Calculated properties

Q: What does transition-state theory on r²SCAN+rVV10 give for the reaction HfI4 → HfI4* (between the inhibitors) at a full inhibitor layer of (dimethylamino)trimethylsilane (bound by SiMe3(NMe2) → SiC5H14N* + ½ H2; 2.0 per nm²) on clean W(110) (in-plane cell area 1.48 nm², pressure of the gas 10 Pa) (remark: not checked against measurements; from a constrained structure, not a true saddle; the inhibitors move aside, over an unknown barrier; the top may be a constrained point on the way into the layer; with estimated vibrations)?
A: The Arrhenius activation energy for reaction from the adsorbed state (250 °C) is 0.16 eV, the log10(A / s⁻¹) for the reaction from the adsorbed state at 250 °C is 13.3, the decadic logarithm of the rate coefficient in s⁻¹ for reaction out of the adsorbed state at 250 °C is 11.7 and the log10 of the reactive sticking probability at 250 °C is -2.7.

Task: estimate the transition-state theory on optB88-vdW//r²SCAN+rVV10 result for the reaction O-H* + AlMe3 → O-AlMe2* + CH4 (AlMe3 = trimethylaluminium) at a full inhibitor layer of acetic acid (bound by AcOH + OH* → C2H3O2* + H2O; 5.4 per nm²), less one molecule per cell, on a-Al2O3 (7.2 OH/nm²) (in-plane cell area 1.11 nm², pressure of the gas 10 Pa) (remark: not checked against measurements; an unconfirmed saddle; one patch of a glass that a learned potential made; the reference layer relaxed to a lower form; the slab has a lower form; with estimated vibrations).
Answer: Arrhenius activation energy for reaction from the adsorbed state (250 °C) 0.99 eV, decadic logarithm of the rate coefficient in s⁻¹ for reaction out of the adsorbed state at 250 °C 3.6, base-10 logarithm of the reverse rate coefficient in s⁻¹ at 250 °C -6.5 and log10 of the reactive sticking probability at 250 °C -1.5